Simulation summary

Q: What does r2SCAN meta-GGA give for Nb<sub>2</sub>N<sub>2</sub>SO [P-1]?
A: The heat of formation is -1.4 eV/atom.

Q: What does r2SCAN meta-GGA give for CdZnPb<sub>2</sub>As<sub>4</sub> [I-4]?
A: The heat of formation is -0.1 eV/atom.

Task: estimate the r²SCAN+D3(BJ)-ATM+SOC result for LaAg4Ga2 [I4/mmm].
Answer: heat of formation -0.2 eV/atom

Q: What does BEEF-vdW give for Hf<sub>2</sub>SnBiSb<sub>2</sub> [Cm]?
A: The heat of formation is -0.2 eV/atom.

Q: What does DFT-LDA give for Mn<sub>3</sub>Si<sub>4</sub> [I4/mmm] (remark: doubtful: it includes the strain energy of another functional's geometry)?
A: The heat of formation is -0.5 eV/atom.

Q: What does PET-OMat-S+D3(BJ) (machine-learned potential) give for Mg<sub>2</sub>HgZn<sub>2</sub>Se<sub>5</sub> [R3m]?
A: The heat of formation is -0.8 eV/atom.

Task: estimate the vdW-DF3-opt1 result for TlInS [Cmcm] (remark: doubtful: it includes the strain energy of another functional's geometry).
Answer: heat of formation -0.4 eV/atom

Q: What does GGA-PBEsol give for GeInF5 [C2/c] (remark: doubtful: it relaxed to a cell whose proportions differ from the given one's by over 8%)?
A: The heat of formation is -2.3 eV/atom.

Task: estimate the GGA-PBEsol result for GaAlBAs<sub>3</sub> [P3m1].
Answer: heat of formation -0.1 eV/atom

Task: estimate the HSE06+D3(BJ) result for HfSnS<sub>2</sub>Se<sub>2</sub> [Cm].
Answer: heat of formation -1.1 eV/atom

Task: estimate the AM05 result for MgIn2GeN4 [I-4].
Answer: heat of formation -0.3 eV/atom

Q: What does WC give for ScLaYAg [P4mm] (remark: doubtful: it includes the strain energy of another functional's geometry)?
A: The heat of formation is -0.1 eV/atom.